First-principles data

HSE06 run on rhombohedral CaPdCuZn in R3m, (11-20) surface plane, 6.4 Å film finished: calculated band gap = 0.00 eV
r2SCAN run on IrBiSb in P21/c, (100) surface, 12.2 Å film (remark: doubtful) finished: work function = 4.56 eV
HSE06 run on HfSnPtS6, Sb substituting for Pt in a sheet, 1 in 4 finished: electron affinity = 5.78 eV
PET-OMat-S (machine-learned potential) run on KGeVCl6 in P312 finished: volume = 29.3 Å³/atom
PET-MAD-S 1.6 (machine-learned potential) run on MgWPt2 in P4/mmm, neutral Pt vacancy, 32-atom cell, from the pure elements finished: formation energy = 2.80 eV
HSE06 run on trigonal Sr3HfAl2O9 in P-3m1, neutral Sr-site vacancy (site 1 of 2), 45-atom cell finished: density of states within about 0.4 eV of the Fermi level = 0.458 states/eV per atom
HSE03 run on Hf3RhCu2, film, in (110) orientation,, about 9 Å thick ({110} on the underlying cubic axes), with Ag for the outermost Cu finished: work function = 4.22 eV
HSE06 run on tetragonal Pd2Cu in I4/mmm, (110) surface plane, 9.6 Å film finished: work function = 5.01 eV
OFR2 run on tetragonal Ti4Ag7Au in I4mm finished: density of states within about 0.4 eV of the Fermi level = 0.509 states/eV per atom
vdW-DF2 run on tetragonal Co2CuAl2 in I4/mmm finished: density of states within about 0.2 eV of the Fermi level = 0.766 states/eV per atom, spin polarisation near the Fermi level = -57.70 %, largest spin moment on one atom = 1.228 μB
r2SCAN run on tetragonal Ta4VC4 in I4/m finished: density of states within about 0.4 eV of the Fermi level = 0.370 states/eV per atom
r2SCAN run on Co3Al4 in R-3m, (10-11) surface, 3.4 Å film finished: net magnetic moment = 0.40 μB/atom
PBEsol run on monoclinic Zr2TiN2 in C2/m, (010) surface plane, 9.2 Å film finished: density of states within about 0.2 eV of the Fermi level = 0.542 states/eV per atom
HSE06 run on Ti5WRu6 in Immm, (001) surface, 6.5 Å film finished: work function = 4.59 eV
PBEsol run on tetragonal FeNi2 in I4/mmm finished: lattice constant a = 2.477 Å, lattice constant c = 10.41 Å, density = 9.008 g/cm³, mean distance to the nearest neighbour = 2.463 Å, shortest distance between two atoms = 2.463 Å; vs measured: FeNi2 (awaruite, Pm-3m): density 8.1 g/cm³ (natural mineral, specific gravity, minor Co, S and SiO2)
r2SCAN run on rhombohedral CaSnO3 (calcium tin oxide) in R-3, Sc incorporated on the Sn sublattice, 1 in 8 finished: substitution energy = -2.25 eV
r2SCAN run on NaCl-type gallium(III) nitride, (110) surface plane, 7.5 Å film finished: work function = 4.79 eV; vs measured: GaN (P63mc): work function 4.1 eV
r2SCAN run on tetragonal ordered MgSe0.8Te0.2 in I-4m2 finished: volume = 27.7 Å³/atom
PBEsol run on cubic TiMnCoPt in F-43m finished: density of states within about 0.4 eV of the Fermi level = 0.886 states/eV per atom, spin polarisation near the Fermi level = -11.68 %, largest spin moment on one atom = 3.515 μB
PET-MAD-S 1.6 (machine-learned potential) run on trigonal YSc4AlN6 in P3m1 finished: bulk modulus = 192 GPa
PBEsol run on orthorhombic CaIrRu in Imma finished: volume = 17.3 Å³/atom
r2SCAN+D4 run on InGaSTe, sheet (remark: doubtful) finished: electron affinity = 4.30 eV
PBEsol run on monoclinic HfNb2MoC4 in C2/m finished: bulk modulus = 309 GPa
r2SCAN+rVV10 run on monoclinic BaN6 (barium azide) in P2_1/m, Ge incorporated on the N sublattice (site 5 of 6), 1 in 48 finished: net spin moment of the cell = 1 μB, largest spin moment on one atom = 0.567 μB